formula, symmetry, system, measured, method, remark, result
Ca2IrNi3P4, P-4m2, at 16 gigapascals, -, BLYP, -, electronic DOS in a window of about ±0.2 eV centered on the Fermi energy 0.477 states/eV per atom
Y3Co2Zn, P4/mmm, -, -, PBEsol, -, electronic DOS in a window of about ±0.2 eV centered on the Fermi energy 0.631 states/eV per atom; degree of spin polarisation around E_F 1.72 %; modulus of rigidity (Hill average) 39.88 GPa; Hill-averaged Young's modulus 103.1 GPa; C12 47.28 GPa; C13 54.59 GPa
Pb2TiBiSe6, R-3, -, -, PET-OMat-S (machine-learned potential), -, volume 29.1 A^3/atom
Nb4GaC2P, P-6m2, at 1.5 gigapascals, -, PBEsol, -, power reflection coefficient at 589 nm 50.65 %; index of refraction at 589 nm 3.902; optical extinction coefficient at a wavelength of 589 nm 2.756; index of refraction at 193 nm 2.222; optical extinction coefficient at a wavelength of 193 nm 2.533
CsCrSb2S7, C2, -, -, r²SCAN, -, magnetic moment per atom 0.27 Bohr magnetons per atom
Ba3Sr3Cr5O15, P1, -, -, PBE+U, -, magnetic moment per atom 0.46 Bohr magnetons per atom
CI3F3Sn, C2/m, -, -, LDA, -, calculated E_g (direct) 1.640 eV
Ir2VAl, Fm-3m, lattice fixed to that of Mn2VAl, -, PBEsol, -, electronic DOS in a window of about ±0.2 eV centered on the Fermi energy 1.028 states/eV per atom; average electron speed at the Fermi level 2.246 10⁵ m/s; degree of spin polarisation around E_F 50.99 %; highest spin magnetic moment among all atomic sites 1.004 μB
B2 SrO, -, at 20 gigapascals, -, rSCAN, -, direction-averaged hole mass m_h (harmonic mean) 0.792 m₀
Co3Cu, Pmmn, -, -, PBEsol, -, magnetic moment per atom 1.23 Bohr magnetons per atom
InGa6P7, R3, -, -, HSE06, -, a-axis length 10.34 angstrom; unit-cell parameter c 9.572 angstrom; mass per unit volume 4.219 g cm⁻³; average nearest-neighbor distance 2.375 angstrom
Ta3Pd, Cmmm, at 4 GPa, -, r²SCAN, -, electronic DOS in a window of about ±0.2 eV centered on the Fermi energy 0.906 states/eV per atom; average electron speed at the Fermi level 4.193 10⁵ m/s
NiCo4, I4/mmm, -, -, MS0, doubtful: it includes the strain energy of another functional's geometry, ΔE_f -0.18 eV per atom
Ag2NiAu, P4/mmm, at 3 gigapascals, -, LDA, "doubtful: the average over energy may be far from the value at the Fermi level itself, and can even change the other way", electronic DOS in a window of about ±0.2 eV centered on the Fermi energy 0.569 states/eV per atom
Au2Pb3, P6_3/mmc, -, -, LAK, -, electronic DOS in a window of about ±0.2 eV centered on the Fermi energy 0.470 states/eV per atom
Ga2Al4AsSb5, P3m1, -, -, HSE06, -, volume 28.1 A^3/atom
In3Al2AsSb4, Imm2, on the lattice of In3Ga2AsSb4, -, rev-vdW-DF2, doubtful: the gap is so narrow that the bands may be crossed or inverted, calculated E_g (direct) 0.032 eV
CaScAl6, P4/mmm, -, -, OFR2, -, electronic DOS in a window of about ±0.2 eV centered on the Fermi energy 0.344 states/eV per atom
Ni3CoInBi, P-6m2, -, -, r²SCAN, -, electronic DOS in a window of about ±0.2 eV centered on the Fermi energy 0.786 states/eV per atom
ZnSnAs2, Amm2, -, ZnSnAs2 (I-42d): Young's modulus 97.7 GPa, PET-OMAD-S (machine-learned potential), -, modulus of rigidity (Hill average) 26.70 GPa; Hill-averaged Young's modulus 69.09 GPa; highest Γ-point phonon frequency of the simulation cell 259.9 cm^-1; ΔE vs. I-42d order 35.45 meV per atom; VRH Poisson's ratio 0.294; longitudinal wave velocity of the polycrystalline aggregate 4.066 km/s
Ba2SnBi2, Immm, -, -, r²SCAN, -, electronic DOS in a window of about ±0.2 eV centered on the Fermi energy 0.436 states/eV per atom
YAgAl, P63/mmc, -, -, BEEF-vdW, "doubtful: the average over energy may be far from the value at the Fermi level itself, and can even change the other way", electronic DOS in a window of about ±0.2 eV centered on the Fermi energy 0.698 states/eV per atom
PbIn2O4, Fd-3m, -, -, MACE-MPA-0 (machine-learned potential), without LO-TO splitting, highest Γ-point phonon frequency 525 cm^-1
HfZrI4Cl2, C2, biaxially strained by -1% in the (001) plane, -, rev-vdW-DF2, -, power reflection coefficient at 589 nm 15.20 %; index of refraction at 589 nm 2.276; optical extinction coefficient at a wavelength of 589 nm 0.071; index of refraction at 193 nm 2.239; optical extinction coefficient at a wavelength of 193 nm 1.244
TiN, P-6m2, -, -, PBEsol+DMFT, -, largest paramagnetic-state d-shell local moment at long times 0.218 μB; maximum short-time (τ = 0) d-shell moment 1.431 μB; quasiparticle mass enhancement 1/Z 1.293
Zr2N2Te, Immm, -, -, PET-OMat-S (machine-learned potential), -, volume 19.8 A^3/atom
Pb2Cd3SnTe6, P3m1, -, -, PET-OMAD-S (machine-learned potential), -, frequency of the lowest Γ-point optical mode (negative values denote imaginary frequencies) 24.55 cm^-1
VPt7Ge2, I4/mmm, -, -, PBEsol+DMFT, -, largest paramagnetic-state d-shell local moment at long times 0.957 μB; maximum short-time (τ = 0) d-shell moment 2.074 μB; quasiparticle mass enhancement 1/Z 1.436
Co3Pt, I4/mmm, under uniaxial strain of -4.5% in the [001] direction, -, PBEsol, -, magnetic moment per atom 1.37 Bohr magnetons per atom
Nb2PtAl3, R-3m, -, -, r²SCAN+SOC, -, ΔE_f -0.74 eV per atom
FeCo4Ni8, C2/m, at 2 gigapascals, -, HSE06, -, electronic DOS in a window of about ±0.4 eV centered on the Fermi energy 0.338 states/eV per atom; degree of spin polarisation around E_F -39.64 %; highest spin magnetic moment among all atomic sites 3.299 μB
stibnite Sb2S3, Pnma, shear strain of +0.75% between the [001] and [010] directions, -, TM, -, m_e* 0.40 m₀